First-principles data

Formula, Symmetry, Case, Theory, Remark, Result
one nitrogen atom incorporated on the cobalt sublattice of CoSi at 3.0 Å below the Co/Si-terminated (100) face, -, structural relaxation displaces nitrogen from the site, RPBE on rescaled rev-vdW-DF2 geometries, the same calculation in rev-vdW-DF2 missed its lab check on pure metals; the clean slab may be magnetic, "substitutional formation energy E_f (μ_N from gaseous NH3 minus 3/2 H2, μ_Co from ferromagnetic solid Co) 3.95 eV"
clean Ru(0001) surface, -, "reaction HfCp(NMe2)3 → C11H22HfN3* + H* (by C-H scission; HfCp(NMe2)3 = (cyclopentadienyl)tris(dimethylamido)hafnium) at a full inhibitor layer of methanethiol (bound by MeSH → CH3S* + ½ H2; 6.3 per nm²), supercell area of 1.57 nm²", rev-vdW-DF2//r²SCAN+rVV10, "not checked against measurements; a product has no bond to the surface, and might desorb; the inhibitors move aside, over an unknown barrier", adsorbed-product state energy with respect to the isolated reactants 0.95 eV
(0001)-oriented graphite, -, "one impact of a neutral 14 eV Ar atom, incident axis tilted 60° from the surface normal, two top-layer C atoms 1.79 and 1.37 Å off axis, slab T = 0 K, depth from the top host atom (+ below, − above)", r²SCAN molecular dynamics, "one trajectory, not a mean", substrate kinetic energy E_k at 1.3 fs 0.00 eV; substrate kinetic energy E_k at 9.2 fs 0.00 eV; substrate kinetic energy E_k at 17.1 fs 0.01 eV; substrate kinetic energy E_k at 25.1 fs 0.04 eV; substrate kinetic energy E_k at 33.3 fs 0.17 eV; substrate kinetic energy E_k at 42 fs 0.77 eV
an adlayer of atomic Cl on Si-terminated TaSi2(10-12), -, 1.53 nm² cell, r²SCAN+rVV10//rev-vdW-DF2, "not checked against measurements; the surface itself rearranges; at best metastable in rev-vdW-DF2; may be far too high, as forms that rebuild the surface were set aside", mean energy of formation per adsorbate from Cl2(g) at 12.4 per nm² -1.72 eV
one Ga atom filling a single Si vacancy 0.3 Å beneath the Ni/Si-terminated (111) facet of NiSi, -, cell edges b₀ < a₀ < c₀, rev-vdW-DF2, -, Ga height above the topmost atoms of the clean surface -0.13 angstrom; deviation of the gallium atom from the regular lattice position 0.16 angstrom; minimum Ga–Ni interatomic distance 2.36 angstrom; minimum Ga–Si interatomic distance 2.59 angstrom; AIM atomic charge q_Ga 0.31 e; maximum host-atom displacement 0.09 angstrom
rutile-type TiO2 with 2 substitutional Al on the Ti sublattice and 1 vacancy on the O sublattice per 8-formula-unit cell, -, "epitaxial (100) film at a biaxial strain of -2%, most stable of the arrangements tested, P1 structure, in the ideal rutile frame", LDA, the same calculation in r2SCAN+rVV10 missed its lab check; r2SCAN+rVV10 missed a lab check of how strain shifts anatase's soft mode; undoped rutile TiO2 comes out much too soft, soft-mode frequency along the a axis 118 cm-1; ω_soft (E ∥ b) 118 cm-1; soft phonon frequency for polarization along c 167 cm-1; soft-mode dielectric strength normalised to the sum over all polar phonons (E ∥ a) 0.16; Δε_soft/ε_ion along b 0.15; fractional soft-mode contribution to ε_ion along c 0.42
Lu5Tl3, P63/mcm, r2SCAN structure, LAK, -, G/A (ballistic) across (0001) 0.237 ×10¹⁵ S/m²; G/A (ballistic) across (10-10) 0.253 ×10¹⁵ S/m²; G/A (ballistic) across (11-20) 0.258 ×10¹⁵ S/m²; G/A (ballistic) across (10-11) 0.261 ×10¹⁵ S/m²
"a 3-atom Cu cluster on bare Ge(100), with buckled dimers (p(2×2))", -, "lowest form found, unreacted with the surface", PBEsol, the same calculation in r2SCAN+rVV10 missed its lab check; an atom lies within the surface; may include a change of the surface itself, binding energy per atom relative to isolated adatoms (positive = bound) 0.19 eV; detachment energy of one atom to an isolated adatom -0.05 eV
amorphous In-Ga-Zn-O (In:Ga:Zn = 2:2:1), -, "O atom (bonded to 3 Ga at 1.88 to 1.95 Å), undefected host, quenched structure no. 7", r2SCAN, such values missed their lab check; a learned potential made the glass, NQCC C_Q for ¹⁷O 6.27 MHz; asymmetry parameter of the nuclear quadrupole interaction 0.33
Si(NCO)4 adsorbed on α-cristobalite SiO2(101) with 4.9 single silanols per nm², -, "coverage 0.61 per nm², intact", r²SCAN+rVV10, -, "adsorbate charge state from Bader charge analysis (net charge, electron gain negative) 0.02 e; vacuum level shift ΔE_vac due to adsorption -0.31 eV"
an O vacancy with added Cl near the interface of amorphous Al2O3 on amorphous InGaZnO4, -, 2.0 Å into the amorphous Al2O3 from interface 1, HISS, one site in one model; not checked against measurements, "binding energy with respect to atomic Cl (positive = exothermic binding), q = +1 → +1 4.26 eV"
AlH2(CH3)* → AlH2* + CH3* on Al/Ir-terminated IrAl(110), -, -, harmonic transition-state theory on RPBE//rev-vdW-DF2, "the barrier may be far too high, as the path may not begin at the reactant's lowest pose", log10 of the reaction probability per gas-surface collision at 300 °C 0.0
"hydrogen interstitial defect in a-In-Zn-O, In/Zn = 1/5", -, "150-atom supercell, sample 4", HSE06, "a learned potential made the glass; the activation energy is too high, to judge by measurements", "long-range diffusion barrier relative to the most stable site, q = +1 1.12 eV"
"Al silicate Al-O scission by H2PO4⁻ (Al(OH)2(H2O)-OSi(OH)3 cluster, aqueous phase)", -, "3 extra explicit H2O, [etchant] = 1 M, incoming ligand coordinates to the metal first", LC-ωPBE-D3(BJ)/SMD//B3LYP-D4, "this method missed its lab check; the metal has fewer neighbors than in many solids, so may react far more easily than its film; the metal may hold too few waters; ωB97M-V's barriers on metals are below measured ones; forms with a further bridge, which can be much lower, were left out", Gibbs free energy of activation ΔG‡ at 25 °C for the greatest climb from the reactants or any previously reached minimum 43.5 kJ mol⁻¹; log10 of the Eyring rate constant per bond (s⁻¹) at 25 °C and 1 M etchant 5.2
"vacancy-compensated Yb-doped Pca2₁ Hf0.5Zr0.5O2, Yb on 18.8% of cation sites and vacancies on 4.69% of O sites", -, "stress-free, Hf13Zr13Yb6O61 SQS supercell, one configuration", LDA, not checked against measurements; the polar phase is strongly distorted, a-axis lattice constant 5.180 angstrom; lattice parameter b 5.040 angstrom; cell length c 5.077 angstrom
"Cl-terminated Si(100)-(2×1), one Cl per surface dimer atom", -, "reaction Cl* + SiH3Me → H* + SiH2MeCl (SiH3Me = methylsilane), supercell area of 1.18 nm²", r²SCAN+rVV10, -, Si–Cl separation at the saddle point for the bond that forms 2.48 angstrom; H–Si separation at the saddle point for the bond that forms 1.60 angstrom; d_TS(Cl–Si) of the bond cleaved in the reaction 2.41 angstrom; d_TS(Si–H) of the bond cleaved in the reaction 1.74 angstrom; lower bound on the imaginary frequency of the transition state 277 cm-1; ΔZPE‡ relative to the separated reactants 0.01 eV